First-principles data

When the band of the skeletal bend at Si bonded to three C and three Ru (mixed with the symmetric Ru-Si stretch of Si bonded to three C and three Ru; Ru-C stretch of CH3 bonded to Ru and Si; one mode per cell) at the reacting site before the step SiMe3* → SiMe2* + Me* (earlier: SiMe3(NMe2) dissociates at its bond to NMe2) on bare Ru(0001) (1.0 nm² cell) is calculated with r2SCAN+rVV10, the contribution of the assigned motion to the band is 27 %. We ran DFT (r2SCAN) on a-InGaZnO (In:Ga:Zn = 1:1:2) with one O atom replaced by F (remark: a learned potential made the glass; not checked against measurements) and found that its standard deviation over sites of the Fermi level, counted upwards from the conduction band minimum, at which the ion takes two electrons and parts into a neutral O vacancy and a distant ion (charge +1) is 0.19 eV. When S_Co at the Si-terminated CoSi2(111)/Ta-terminated WC-type TaN(0001) coincidence interface (0.86 nm² of interface per solute atom, surface cell ratio 7:12, relative rotation 10.9°, residual TaN strain -2.2% / -2.2%) is calculated with DFT-PBEsol (remark: not checked against measurements; an idealized interface, with no sites tried inside the TaN), the lowest segregation energy, referenced to a substitutional site in bulk CoSi2 (negative values favour segregation) is -0.19 eV. We ran hybrid DFT (HSE06) on a complex of a missing Ga atom and substitutional Si on the Ga site in zinc-blende gallium(III) phosphide (space group F-43m, No. 216) (charge 0, spin 1, about Cs symmetry, nucleus: P with 4 Ga at 2.36 to 2.38 Å, 3.85 Å from the atom with the most spin, mean of 2 alike) and found that its net spin within the atom's Voronoi cell is 0.042 electrons, its l = 0 projected spin population in the atom's PAW sphere is 0.002 electrons and its p-orbital spin population in the atom's PAW sphere is 0.026 electrons. We ran DFT (r2SCAN) on magnesium aluminum oxide (MgAl2O4) (space group Fd-3m, No. 227) (spinel structure, uniaxial tension along [111], other stresses relaxed) and found that its small-strain Young's modulus is 373 GPa. We ran PBEsol on HSE06 geometries on a complex of a missing O atom and substitutional Ti on the Mg site in magnesia (MgO) (space group Fm-3m, No. 225) (charge +1, spin 1/2, about C2v symmetry, nucleus: Mg with 5 O at 2.06 to 2.14 Å, 3.0 Å from the atom with the most spin, mean of 2 alike) and found that its CQ(²⁵Mg) is 1.66 MHz and its net spin within the atom's Voronoi cell is -0.001 electrons. When a C atom (in a molecule with no bond to the surface; bonded to 3 H and O; one of 3 alike) of intact adsorbed Si(nPr)(OMe)3 on hydroxylated α-cristobalite SiO2(101) (single silanols, 4.9 OH/nm²) (surface concentration Γ = 0.61 nm⁻²) is calculated with HSE06 ΔSCF on r2SCAN+rVV10 geometries (remark: not checked against measurements), the core-level C 1s binding-energy shift (relative to C bonded to 3 H and O in gaseous Si(nPr)(OMe)3, a mean over 3 such atoms) is 0.30 eV. When a complex of substitutional Ta on the Hf site and substitutional N on the O site in ordered Hf0.5Zr0.5O2 (space group Pc, No. 7) (polar orthorhombic phase, Hf and Zr in alternate (001) planes, charge +1, spin 1/2, on the O site with 2 Hf and 1 Zr at a mean 2.11 Å, about C1 symmetry, nucleus: N with 1 Ta at 2.00 Å, 1 Hf at 2.25 Å and 1 Zr at 2.28 Å, part of the defect and with the most spin) is calculated with PBEsol on HSE06 geometries (remark: this charge is never the stable one), the ¹⁴N Fermi contact hyperfine constant is 16.0 MHz, the axial part b of the ¹⁴N hyperfine interaction (A∥ = a_iso + 2b) is 32.5 MHz, the ¹⁴N nuclear quadrupole coupling constant is 5.10 MHz and the net spin within the atom's Voronoi cell is 0.732 electrons. We ran RPBE on Mn_Ni at the CSL interface between NiAl(110) and bcc Ta(110) (1 solute per 0.70 nm², 2:3 surface unit cell match, twist angle 0°, Ta strain 0.1% and 0.1%) (remark: the same calculation in r2SCAN missed its lab check; an idealized interface, with no sites tried inside the Ta; the conductor would break within itself first) and found that its Rice-Wang ΔW_sep per solute, solute retained on the cleaved NiAl surface (< 0 embrittling) is 0.14 eV. When an O atom (neighbours In at 2.12 Å (which has 5 O), Ga at 2.12 Å (5 O), In at 2.24 Å (5 O), In at 2.29 Å (6 O); 2.77 Å from the defect) at interstitial H (charge -1; as H on metal; nearest metals In at 1.8 Å, In at 2.6 Å, In at 2.9 Å, In at 3.0 Å and In at 3.1 Å) in non-crystalline In–Ga–Zn oxide with [In]:[Ga]:[Zn] = 10:1:1 is calculated with r2SCAN ΔSCF (remark: not checked against measurements; a learned potential made the glass; the structure isn't a minimum in HSE06; usually not the lowest form at this charge; without the cell's charged background, about 0.2 eV higher per unit of positive charge), the O 1s XPS binding energy shift vs. the mean over O atoms in the defect-free film is 0.25 eV. We ran DFT-PBEsol on the band of the symmetric N-H stretch of hydrogen-bonded NH2 bonded to Hf and Si (one mode per cell) at the reacting site after the step N-HfCl3* + N2H4 → N-HfCl2(NHNH2)* + HCl (earlier: HfCl4 binds at N-H and loses Cl as HCl) on β-phase Si3N4 (0001) surface with areal densities of 6.0 NH2/nm² and 6.0 NH/nm² (1.5 nm² surface cell) (remark: not checked against measurements; the product may have lower forms; rough, from few k-points) and found that its sum of the two in-plane components of the infrared intensity per cell is 160 km/mol. We ran DFT (r2SCAN) on an extra Li atom in amorphous Cu50Ta50 (relaxed from the largest voids, mean over sites) (remark: a learned potential made the glass) and found that its QTAIM charge of Li at the equilibrium position is 0.81 e, its VB(Li), relaxed site is 2.7 Å3, its atomic magnetic moment of Li at a local energy minimum is 0 Bohr magnetons and its nearest-neighbor distance of Li in the relaxed structure is 2.23 angstrom. We ran DFT (r2SCAN) on Zr diffusion by exchange with a vacancy in RuTi (space group Pm-3m, No. 221) (substituting for Ti, as a complex with a vacant Ti site) (remark: this method missed its lab check; an upper bound) and found that its activation energy of diffusion at a fixed vacancy concentration is 2.46 eV. We ran HSE06 on r2SCAN geometries on an O atom (bonded to 2 Ga and 1 Zn; 1.81 Å from the defect) at an O vacancy holding two H (charge +2; as one H on metal and a hydroxyl; the missing O was bonded to 2 Ga and 1 Zn; nearest metals Ga at 1.8 Å, Zn at 2.2 Å, Ga at 2.9 Å, Zn at 3.1 Å and Ga at 3.2 Å) in amorphous GaZnO_x (Ga/Zn = 1/1) (remark: such values missed their lab check; a learned potential made the glass) and found that its ¹⁷O quadrupole coupling C_Q (eQV_zz/h) is 4.92 MHz. We ran PBE0-D3(BJ)/SMD//B3LYP-D4 on the cleavage by aqueous HF of the W–N bond in a WO2(OH)-NHWO2OH cluster modeling the oxidized surface of tungsten nitride (3 additional explicit H₂O, etchant at 1 mol L⁻¹, path starting with binding of the new group at the metal center) (remark: this method missed its lab check; includes the metal's uptake of water; the metal may hold too few waters; forms with a further bridge, which can be much lower, were left out) and found that its Gibbs free energy of the reactant complex relative to the separated reactants at 25 °C is -19.3 kJ/mol, its Gibbs free energy of the first transition state (W-F bond formation) relative to the separated reactants at 25 °C is -4.4 kJ/mol, its free energy at 25 °C of the intermediate with the bond unbroken and a new non-aqua ligand on the metal centre, relative to the isolated reactants is -7.7 kJ/mol and its G(product complex) − G(separated reactants) at 25 °C is -100.5 kJ/mol. When randomly distributed Ru_Al substitutional defects in ruthenium aluminide (RuAl) (space group Pm-3m, No. 221) (6.1 per 100 lattice sites, i.e. 12% of the Al sublattice, ferromagnetic initialization) is calculated with LDA on PBEsol geometries, the mean absolute value of the on-site magnetic moments mi is 0.05 Bohr magnetons and the highest absolute value of the atom-resolved magnetic moments mi is 1.19 Bohr magnetons.